r2SCAN+rVV10 run on Sn_W-V_Se defect pair in a free-standing 2H-WSe₂ monolayer (remark: not checked against measurements) finished: formation energy when neutral (from α-Sn, bcc W and solid Se) = 5.84 eV
transition-state theory on optB88-vdW//r2SCAN+rVV10 run on m-ZrO₂(1̄11) hydroxylated with 4.5 bridging OH nm⁻², reaction Zr(NMe2)4 → Zr(NMe2)3* + NMe2* (Zr(NMe2)4 = tetrakis(dimethylamido)zirconium) at a full inhibitor layer of (dimethylamino)trimethylsilane (bound by SiMe3(NMe2) + H* → SiC3H9* + C2H7N; 3.0 per nm²), 1.33 nm² cell, gas at 10 Pa (remark: not checked against measurements; a higher saddle may lie on the way; from a constrained structure, not a true saddle; other bonds change too; with estimated vibrations) finished: lg(r_net / s⁻¹) per site, competing pathways excluded, T = 150 °C = -41.9, lg(r_net / s⁻¹) per site, competing pathways excluded, T = 250 °C = -35.4, lg(r_net / s⁻¹) per site, competing pathways excluded, T = 350 °C = -31.1
PBE0-D3(BJ)//ωB97X-D3(BJ) run on the gas-phase ligand exchange Rh(CH2CHCH2)(CO)2 + Al(CH3)3 → Rh(CH3)(CO)2 + Al(CH2CHCH2)(CH3)2 (remark: not checked against measurements) finished: ΔH_rxn at 298 K = 149.4 kJ/mol
PBE0-D3(BJ) run on gaseous SnH3(NMe2) finished: dipole moment = 0.37 D, highest occupied molecular orbital (HOMO) energy = -6.09 eV, calculated E_gap (HOMO-LUMO) = 5.76 eV, zero point energy = 266.3 kJ/mol, standard entropy S° at 298 K = 350 J/(mol K), harmonic wavenumber of the strongest infrared band = 1950 1/cm
r2SCAN with semicore states run on amorphous In-Zn oxide (In:Zn = 1:3), Zn atom (bonded to 4 O at 1.95 to 2.06 Å), defect-free, quenched sample 2 (remark: such values missed their lab check; a learned potential made the glass) finished: ⁶⁷Zn NMR quadrupolar coupling parameter C_Q = 23.4 MHz
CCSD(T)//PBE0-D3(BJ) run on the gas-phase reaction TeMe(NHMe) → TeMe + NHMe (remark: not checked against measurements; spin-orbit coupling is treated only roughly) finished: bond dissociation energy at 298 K (as an enthalpy) = 194.8 kJ/mol
LAK on r2SCAN geometries run on amorphous form of InGaZnO₄, O atom (bonded to 1 In and 3 Zn; 2.73 Å from the defect) at interstitial H (charge +1; as a hydroxyl; nearest metals Zn at 2.4 Å, Zn at 2.5 Å, Zn at 2.6 Å, In at 2.7 Å and Zn at 2.9 Å) (remark: such values missed their lab check; a learned potential made the glass; includes a lasting rearrangement of the glass) finished: ¹⁷O QCC (C_Q) = -2.32 MHz
optB88-vdW//r2SCAN+rVV10 run on clean Cu(111), reaction AlMe2(OiPr) → C5H12AlO* + H* (by C-H scission; AlMe2(OiPr) = isopropoxodimethylaluminium) at a full inhibitor layer of butanethiol (bound by BuSH → C4H9S* + ½ H2; 6.1 per nm²), 1.48 nm² cell (remark: not checked against measurements; a surface atom is drawn up, over an unknown barrier; from a constrained structure, not a true saddle) finished: transition-state energy relative to the separated reactants = 2.47 eV, reaction barrier from the adsorbed state = 3.00 eV, ΔE_TS = E_TS(with inhibitor) − E_TS(without inhibitor), best site on each surface = 2.90 eV
scalar-relativistic MP2 run on an isolated pair of neutral Na and Ag atoms, lowest electronic state found, relative to the separate atoms (remark: not checked against measurements) finished: E_int at R = 0.5 Å = 1012.2 eV, E_int at R = 0.6 Å = 571.9 eV, E_int at R = 0.7 Å = 342.6 eV, E_int at R = 0.8 Å = 214.7 eV, E_int at R = 0.9 Å = 138.6 eV, E_int at R = 1 Å = 90.55 eV
r2SCAN+rVV10 run on clean Ru(0001), reaction Hf(OtBu)4 → C16H35HfO4* + H* (by C-H scission; Hf(OtBu)4 = tetrakis(tert-butoxo)hafnium) at a full inhibitor layer of (dimethylamino)trimethylsilane (bound by SiMe3(NMe2) → SiC5H14N* + ½ H2; 1.9 per nm²), 1.57 nm² cell (remark: not checked against measurements; an unconfirmed saddle; the inhibitors move aside, over an unknown barrier) finished: transition-state energy relative to the separated reactants = 0.52 eV, reaction barrier from the adsorbed state = 0.98 eV, ΔE_TS = E_TS(with inhibitor) − E_TS(without inhibitor), best site on each surface = 2.83 eV
RPBE run on Zn substituting for Ni at the Σ5 (310)[001] symmetric tilt grain boundary in CsCl-type NiAl, 1.29 solute atoms per nm² (remark: not checked against measurements) finished: segregation energy from the same sort of site in bulk NiAl (negative if bound) at the most stable site = -0.62 eV
r2SCAN+rVV10 run on a single W adatom on W(110) with Zn in a quarter of its top layer (remark: this method missed its lab check on metal adatoms; the added element's arrangement is assumed) finished: adsorption energy referenced to the isolated gas-phase atom (negative if bound) = -6.810 eV
rev-vdW-DF2 run on single Te atom adsorbed on a suspended 2H-MoS₂ monolayer (remark: such values missed their lab check) finished: (+1/0) defect level above the top of the valence band = -0.19 eV, (+1/0) defect level below the bottom of the conduction band = 1.92 eV, absolute (+1/0) transition level (vacuum level = 0) = -6.35 eV, (0/-1) defect level above the top of the valence band = 2.08 eV, (0/-1) defect level below the bottom of the conduction band = -0.36 eV, absolute (0/-1) transition level (vacuum level = 0) = -4.08 eV
RPBE//r2SCAN+rVV10 run on clean Mo(110), reaction nPrCOOH → C4H7O2* + H* (by C-H scission; nPrCOOH = butanoic acid), 1.12 nm² cell (remark: not checked against measurements) finished: reaction energy to the adsorbed products relative to the separated reactants (annealed surface) = -0.24 eV
one-shot HSE06 on r2SCAN+rVV10 orbitals and geometries run on a free-standing (111) film of 5 cation layers cut from monoclinic (P21/c) HfO2, with 3 HCl taken up on each face per 49 Å² cell (remark: not checked against measurements; sensitive to the arrangement of H; the k-mesh can miss a band edge) finished: bulk-based electron affinity of the surface with the higher vacuum level = 3.27 eV, electron affinity E_vac − E_C (bulk E_C, lower of the two faces' vacuum levels) = 3.21 eV
r2SCAN-D4//PBE0-D3(BJ) run on gas-phase reaction BiH2(NHtBu) → BiH2 + NHtBu (remark: not checked against measurements) finished: bond dissociation energy at 298 K (as an enthalpy) = 171.7 kJ/mol
r2SCAN+rVV10 run on wurtzite AlN co-doped with Mg (8.33% of cation sites) and V (4.17% of cation sites), stress-free, one quasi-random Al42Mg4V2N48 cell finished: effective coordination number of N = 3.9, average bond distance of N to its bonded neighbors = 1.893 angstrom
HSE06 (partly with r2SCAN force constants) + T-matrix and Boltzmann transport run on hexagonal GaN, Ag replacing Ga, charge -2, no free-carrier scattering, 1e20 defects/cm³, averaged over directions (remark: the same calculation in r2SCAN missed its lab check on dopants that give free carriers; the defect's scattering is probably a little low) finished: phonon thermal conductivity at room temperature with defect-induced force-constant changes but no mass difference = 108 W m-1 K-1
r2SCAN on r2SCAN+rVV10 geometries run on gaseous bis(1-dimethylamino-2-methyl-2-propoxo)germanium (Ge(dmamp)2), C atom (bonded to 3 H and N; the lower in binding energy of 2 such; one of 2 alike), isolated molecule finished: ground-state Bader charge of C = 0.38 e, C Bader charge (core-hole state, incl. hole charge) = -0.76 e, initial-state C 1s CLS range over like atoms (max − min) = 0.19 eV
r2SCAN run on NiSi [No. 62], freestanding [010]-oriented nanowire, 1 nm in diameter,, 22 atoms per repeat, as Ni11Si11 (remark: not checked against measurements) finished: energy per atom relative to the bulk crystal at 0 K = 0.657 eV atom⁻¹, (E − E_bulk)/A at 0 K (A the nominal surface area) = 2.21 J/m^2
RPBE run on diffusion of the pair of substitutional Si and a vacancy on Ti sites along the Σ5 (210)[001] symmetric tilt grain boundary in rock-salt TiN (remark: not checked against measurements) finished: migration energy along [12̄0] = 3.03 eV
CCSD(T)//ωB97X-D3(BJ) run on I-atom loss on electron ionization of gaseous MoI₄ (products: MoI₃⁺ + I + 2 e⁻) (remark: not checked against measurements; includes a large, rough spin-orbit shift) finished: thermodynamic threshold energy at 0 K = 10.39 eV
transition-state theory on r2SCAN+rVV10 run on a-Al₂O₃ (OH coverage 7.2 nm⁻²) after Ru(dmbd)(CO)₃(g) → Ru(dmbd)(CO)₂(ads) + CO(g), reaction Ru(dmbd)(CO)2* + H2 → Ru(dmbd)(CO)(H2)* + CO (with the co-reactant's H-H bond parted), 1.11 nm² cell, gas at 10 Pa (remark: not checked against measurements; one patch of a glass that a learned potential made; the slab has a lower form; with estimated vibrations) finished: log10(ν / s⁻¹) of the reaction out of the adsorbed state at 250 °C = 10.2, log10 k_fwd (k_fwd in s⁻¹, adsorbed reactant) at 250 °C = -7.2
scalar-relativistic Hartree-Fock run on an isolated pair of neutral Y and Ba atoms, lowest electronic state found, relative to the separate atoms (remark: not checked against measurements) finished: E_int at R = 0.8 Å = 644.9 eV, E_int at R = 0.9 Å = 420.9 eV, E_int at R = 1 Å = 285.8 eV, E_int at R = 1.1 Å = 198.5 eV, E_int at R = 1.2 Å = 139.8 eV, E_int at R = 1.3 Å = 98.27 eV